beta-Si3N4 (space group P63/m), interstitial Ta, charge +1, spin 1, about S6 symmetry
functional: DD-PBE0 on HSE06 geometries
net spin on all the N atoms: 0.37 electrons
net spin on all the Si atoms: 0.15 electrons
net spin on all the Ta atoms: 1.48 electrons